First-principles data

compound & space group & functional & result \\
\hline
Ir$_{2}$Mg$_{2}$Si & P4/mbm & r²SCAN & principal EFG component V$_{zz}$ at the Ir site -10.7 ×10²¹ V/m²; EFG asymmetry parameter η at the Ir site 0.11 \\
Ca4Pt2Zn3 & C2/m & r²SCAN & principal EFG component V$_{zz}$ at the Pt site 18.6 ×10²¹ V/m²; EFG asymmetry parameter η at the Pt site 0.43 \\